Simulation summary

compound & space group & functional & result \\
\hline
La2RhSn4 & No. 38 & DFT (r2SCAN) & elastic constant C44 31.0 GPa; elastic constant C55 35.9 GPa; elastic constant C66 39.1 GPa \\
LaCoSeO6 & No. 149 & r²SCAN+U & hydrostatic pressure coefficient of the energy gap 22.3 meV/GPa; theoretical change in band gap per unit volumetric strain -3.68 eV; theoretical slope of the minimum direct gap vs. ln(V/V_0) -3.65 eV; inverse volume compressibility 165 GPa \\